Calculated properties

* C3H7N3O4S [P21/c, monoclinic]: r²SCAN+rVV10 mean Bader charge (C) 0.84 e, mean Bader charge (H) 0.26 e, mean Bader charge (O) -1.25 e, mean Bader charge (N) -1.10 e, mean Bader charge (S) 3.93 e
* La2Al7 [P-3m1]: r²SCAN mean Bader charge (La) 1.20 e, mean Bader charge (Al) -0.34 e
* La4Au2In5 [P2/m, monoclinic]: r²SCAN mean Bader charge (La) 1.39 e, mean Bader charge (Au) -1.25 e, mean Bader charge (In) -0.61 e
* BaAgZnSb2 [I-4m2, tetragonal]: r²SCAN+rVV10 mean Bader charge (Ba) 1.31 e, mean Bader charge (Ag) -0.17 e, mean Bader charge (Zn) 0.29 e, mean Bader charge (Sb) -0.71 e
* Sr2CaSe3 [P-3m1, trigonal]: r²SCAN+rVV10 mean Bader charge (Sr) 1.50 e, mean Bader charge (Ca) 1.51 e, mean Bader charge (Se) -1.50 e
* La5Ir2In2 [Cmce, orthorhombic]: r²SCAN mean Bader charge (La) 1.23 e, mean Bader charge (Ir) -1.84 e, mean Bader charge (In) -1.22 e
* CaCu6Ga12 [R-3m, rhombohedral]: r²SCAN mean Bader charge (Ca) 1.42 e, mean Bader charge (Cu) -0.27 e, mean Bader charge (Ga) 0.02 e
* Sr2TeF2 [I4/mmm, tetragonal]: r²SCAN mean Bader charge (Sr) 1.61 e, mean Bader charge (Te) -1.47 e, mean Bader charge (F) -0.87 e
* AuVSe2 [P63/mmc, hexagonal]: r²SCAN mean Bader charge (Au) 0.06 e, mean Bader charge (V) 1.32 e, mean Bader charge (Se) -0.69 e
* MoAl12 [Im-3, cubic]: r²SCAN mean Bader charge (Mo) -3.89 e, mean Bader charge (Al) 0.32 e
* ErCo(CN)6 [P63/mmc]: r²SCAN mean Bader charge (Er) 2.31 e, mean Bader charge (Co) 1.02 e, mean Bader charge (C) 0.95 e, mean Bader charge (N) -1.50 e
* Ti5Ta2Nb4 [C2/m, monoclinic]: r²SCAN mean Bader charge (Ti) 0.67 e, mean Bader charge (Ta) -0.52 e, mean Bader charge (Nb) -0.57 e
* LaNi2GaN [Cmcm, orthorhombic]: r²SCAN mean Bader charge (La) 1.70 e, mean Bader charge (Ni) -0.10 e, mean Bader charge (Ga) -0.02 e, mean Bader charge (N) -1.49 e
* Ba2Sn8Sb [P-1]: r²SCAN mean Bader charge (Ba) 1.19 e, mean Bader charge (Sn) -0.24 e, mean Bader charge (Sb) -0.45 e
* C14H20CuN10O8 [P-1, triclinic]: r²SCAN+rVV10 mean Bader charge (Cu) 1.21 e, mean Bader charge (C) 0.36 e, mean Bader charge (O) -0.76 e, mean Bader charge (N) -0.49 e, mean Bader charge (H) 0.24 e
* Fe4RhIr3 [Pmmm, orthorhombic]: r²SCAN mean Bader charge (Fe) 0.81 e, mean Bader charge (Rh) -0.59 e, mean Bader charge (Ir) -0.88 e
* SrPd2Sb [Pnma, orthorhombic]: r²SCAN mean Bader charge (Sr) 1.40 e, mean Bader charge (Pd) -0.65 e, mean Bader charge (Sb) -0.11 e
* BaSc2As2 [I4/mmm, tetragonal]: r²SCAN+rVV10 mean Bader charge (Ba) 1.31 e, mean Bader charge (Sc) 1.38 e, mean Bader charge (As) -2.03 e
* HfNi4Ga3 [P4/mmm]: r²SCAN mean Bader charge (Hf) 1.59 e, mean Bader charge (Ni) -0.52 e, mean Bader charge (Ga) 0.17 e
* C6H16Cl4CoN2 [C2/c, monoclinic]: r²SCAN+rVV10 mean Bader charge (N) -1.11 e, mean Bader charge (H) 0.17 e, mean Bader charge (Co) 1.16 e, mean Bader charge (C) 0.17 e, mean Bader charge (Cl) -0.69 e
* HfZrTiNi3PdAs4 [Pm, monoclinic]: r²SCAN mean Bader charge (Hf) 1.66 e, mean Bader charge (Zr) 1.63 e, mean Bader charge (Ti) 1.47 e, mean Bader charge (Ni) -0.18 e, mean Bader charge (Pd) -0.58 e, mean Bader charge (As) -0.91 e
* Y2NiGa [P4/mmm]: r²SCAN mean Bader charge (Y) 1.50 e, mean Bader charge (Ni) -1.59 e, mean Bader charge (Ga) -1.40 e
* ZnGaAl5 [P4/mmm, tetragonal]: r²SCAN mean Bader charge (Zn) -1.38 e, mean Bader charge (Ga) -0.84 e, mean Bader charge (Al) 0.44 e
* ScZr2Zn [Immm]: r²SCAN mean Bader charge (Sc) 1.35 e, mean Bader charge (Zr) 0.10 e, mean Bader charge (Zn) -1.55 e